Computed values

With HSE06, we obtain for substitutional scandium on the tantalum site (ScTa) in SnTa₂O₆ in C2/c, No. 15 (on 1 of 8 sublattice sites) a computed max. energy gap near EF of 1.856 eV and a computed occupied-unoccupied gap of 1.856 eV.

With HSE06, we obtain for Al₂Ga₄N₅P in Cm, No. 8 a computed max. energy gap near EF of 0.965 eV and a computed occupied-unoccupied gap of 0.965 eV.

With HSE06, we obtain for potassium hexachloromanganate(II) in Im-3m, No. 229 a computed max. energy gap near EF of 4.640 eV, a computed occupied-unoccupied gap of 4.640 eV and a max. atomic spin moment ms of 4.627 μ_B.

Calculations on LiCa3SbO6 in R-3c with DD-RSH-CAM yield a computed max. energy gap near EF of 7.303 eV and a computed occupied-unoccupied gap of 7.303 eV.

With evGW0@r2SCAN, we obtain for a neutral calcium vacancy (VCa) in HgCa₂I₄ in R-3m, No. 166 (supercell size: 28 atoms) (remark: doubtful) a computed max. energy gap near EF of 3.205 eV.

With HSE06, we obtain for substitutional aluminum on the indium site (AlIn) (site 3 of 5) in ordered In₀.₆₂₅Ga₀.₃₇₅N in Pm, No. 6 (on 1 of 10 sublattice sites) a computed max. energy gap near EF of 1.505 eV and a computed occupied-unoccupied gap of 1.505 eV.

With PBEsol, we obtain for a neutral sodium vacancy (VNa) in AuNaS₂O₈ in P2₁/c, No. 14 (supercell size: 48 atoms) a computed max. energy gap near EF of 1.974 eV and a computed occupied-unoccupied gap of 0.000 eV.

Calculations on substitutional calcium on the silver site (CaAg) in Cu₂AgPS₄ in Pmn2₁, No. 31 (on 1 of 4 sublattice sites) with HSE06 yield a computed max. energy gap near EF of 1.241 eV and a computed occupied-unoccupied gap of 0.000 eV.

Calculations on neutral antisite zirconium on the yttrium sublattice (ZrY) (site 2 of 2) in ZrMnY₂S₆ in R3, No. 146 (supercell size: 30 atoms) with PBEsol yield a computed max. energy gap near EF of 0.313 eV and a computed occupied-unoccupied gap of 0.000 eV.

With SCAN0, we obtain for a neutral germanium vacancy (VGe) in SnGe₂SiO₈ in P2/m, No. 10 (supercell size: 48 atoms) a computed max. energy gap near EF of 1.393 eV, a computed occupied-unoccupied gap of 0.984 eV, a net magnetic moment of the simulation cell (spin only) of 4 μ_B and a max. atomic spin moment ms of 0.756 μ_B.

With HSE06, we obtain for a nanosheet of Zr₃Se₄Te₂ (remark: doubtful) a computed max. energy gap near EF of 0.616 eV and a computed occupied-unoccupied gap of 0.616 eV.

Calculations on a neutral lanthanum vacancy (VLa) (7-fold site) in La₃SbO₇ in Cmcm, No. 63 (supercell size: 44 atoms) with HISS (remark: doubtful) yield a computed max. energy gap near EF of 2.941 eV.

Calculations on substitutional technetium on the rhenium site (TcRe) in ReCs₃O₄ in Imm2, No. 44 (on 1 of 4 sublattice sites) with DD-r2SCANH yield a computed max. energy gap near EF of 3.722 eV and a computed occupied-unoccupied gap of 3.722 eV.

Calculations on Rb substituting for K (next to 6 Bi and 8 K) in K5AuBi2 in R-3m (1 in 20) with SG4 yield a computed max. energy gap near EF of 0.286 eV and a computed occupied-unoccupied gap of 0.286 eV.

With HSE06, we obtain for neutral antisite tellurium on the selenium sublattice (TeSe) in Hg₃MgSe₂Te₂ in Cmm2, No. 35 (supercell size: 32 atoms) a computed max. energy gap near EF of 0.674 eV and a computed occupied-unoccupied gap of 0.674 eV.

Calculations on a neutral selenium vacancy (VSe) (next to 4 Zn) in Zn₅Hg₃S₅Se₃ in P3m1, No. 156 (supercell size: 48 atoms) with r2SCANh yield a computed max. energy gap near EF of 0.899 eV and a computed occupied-unoccupied gap of 0.899 eV.

With DD-RSH-CAM, we obtain for neutral antisite magnesium on the molybdenum sublattice (MgMo) in MoMg₃O₆ in R3, No. 146 (supercell size: 70 atoms) a computed max. energy gap near EF of 1.396 eV, a computed occupied-unoccupied gap of 1.331 eV, a net magnetic moment of the simulation cell (spin only) of 4 μ_B and a max. atomic spin moment ms of 0.686 μ_B.

With LC-ωPBE, we obtain for substitutional arsenic on the oxygen site (AsO) in β-beryllium oxide (on 1 of 16 sublattice sites) (remark: doubtful) a computed max. energy gap near EF of 7.341 eV. Experiment gives undoped BeO (wurtzite, P63mc) a band gap of 10.59 eV.

With HSE06, we obtain for Cd8SSeTe6 in R3m a computed max. energy gap near EF of 1.119 eV and a computed occupied-unoccupied gap of 1.119 eV.

Calculations on substitutional indium on the cadmium site (InCd) in Hg₂CdMgTe₄ in P-42m, No. 111 (on 1 of 4 sublattice sites) with rSCAN yield a computed max. energy gap near EF of 0.552 eV and a computed occupied-unoccupied gap of 0.000 eV.

With DD-RSH-CAM, we obtain for ScCr2AlS6 in R3 a computed max. energy gap near EF of 1.753 eV, a computed occupied-unoccupied gap of 1.753 eV and a max. atomic spin moment ms of 3.047 μ_B.

Calculations on substitutional silver on the tin site (AgSn) (site 1 of 2) in SnPbMgS₃ in P3m1, No. 156 (on 1 of 8 sublattice sites) with HSE06 yield a computed max. energy gap near EF of 0.654 eV and a computed occupied-unoccupied gap of 0.000 eV.

With HISS, we obtain for a neutral aluminum vacancy (VAl) (site 2 of 2) in Al₃Sc₄N₇ in C2/m, No. 12 (supercell size: 42 atoms) (remark: doubtful: the moment doesn't fit the electron count, so bands are partly filled on this k-mesh) a computed max. energy gap near EF of 1.294 eV, a computed occupied-unoccupied gap of 0.000 eV, a net magnetic moment of the simulation cell (spin only) of 2.5 μ_B and a max. atomic spin moment ms of 0.629 μ_B.

With r2SCAN+D3(BJ), we obtain for substitutional sulfur on the oxygen site (SO) (2-fold site) in Ga₂CaAs₂O₇ in R32, No. 155 (14.3% S substitution) a computed max. energy gap near EF of 3.276 eV and a computed occupied-unoccupied gap of 3.276 eV.